Q: What does rev-vdW-DF2 give for Al(CH3)2F adsorbed on the Al/Ru termination of RuAl(110) (remark: this method missed its lab check; some starts fell apart, so it may be short-lived)?
A: The Ead (negative = bound) is -1.80 eV and the formation energy w.r.t. Al(s) + CH4(g) + HF(g) + H2(g) is -1.90 eV.

Task: estimate the rev-vdW-DF2 result for MoOCl adsorbed on Si-terminated Mo3Si(110) precovered with 14.8 Si per nm² (1.35 nm² cell) (remark: this method missed its lab check on clean surfaces; an adsorbed state may be short-lived; the layer has a lower arrangement that the search missed).
Answer: Ead (negative = bound) -5.15 eV and adsorption energy relative to that on the clean surface (positive = destabilized) 0.06 eV

Q: What does optB88-vdW//rev-vdW-DF2 give for Al(CH3)3 adsorbed on Ru(10-15) precovered with 7.4 CH3 per nm² (1.35 nm² cell) (remark: the same calculation in rev-vdW-DF2 missed its lab check on clean surfaces; a bond is so stretched that an adsorbate may be little more than its pieces; the layer rearranges into a higher form than its reference, and a lower one may exist; an adsorbed state may be short-lived)?
A: The Ead (negative = bound) is -0.97 eV.

Q: What does r2SCAN+rVV10//rev-vdW-DF2 give for Cu(hfac)(vtms) adsorbed on Al/Cu-terminated θ-CuAl2(101) (hfac: hexafluoroacetylacetonate, vtms: vinyltrimethylsilane, SiC5H12) (remark: the same calculation in rev-vdW-DF2 missed its lab check; some starts fell apart, so it may be short-lived)?
A: The Ead (negative = bound) is -2.47 eV and the formation energy relative to Cu(s), CH4(g), SiH4(g), H2O(g), HF(g) and H2(g) is 11.56 eV.

Q: What does ωB97M-V//r2SCAN+rVV10 give for OH adsorbed on α-quartz SiO2(10-10) with 7.6 vicinal silanols per nm² (coverage 0.76 per nm², intact) (remark: the same calculation in r2SCAN+rVV10 missed its lab check)?
A: The energy of adsorption, negative when adsorption is favorable is -0.34 eV.

Task: estimate the rev-vdW-DF2 result for CH3OH on (111)-oriented iridium with a preadsorbed MeCp density of 1.9 × 10¹⁴ cm⁻² (1.61 nm² cell) (remark: this method missed its lab check on clean surfaces).
Answer: Ead (negative = bound) -0.54 eV

Q: What does optB88-vdW//rev-vdW-DF2 give for H2 on Rh(211) with 7.5 preadsorbed O atoms per nm² (1.07 nm² cell) (remark: the same calculation in rev-vdW-DF2 missed its lab check on clean surfaces)?
A: The Ead (negative = bound) is -0.23 eV.

Q: What does ωB97M-V//r2SCAN+rVV10 give for TaCl5 adsorbed on fluorinated β-Ga2O3(010), with 2.9 terminal F and 8.7 bridging F per nm² (coverage 0.73 per nm², intact) (remark: not checked against measurements; the surface is metastable, as it has a lower form)?
A: The energy of adsorption, negative when adsorption is favorable is -2.10 eV.